Simulation summary

Compound  Space group  Functional  Remark  Energy of mixing from MgZnSn2O6 and MgZnGe2O6 in the R3 structure [meV/atom]
MgZnSnGeO6  No. 146  r²SCAN  doubtful: it includes the strain energy of another functional's geometry  13.92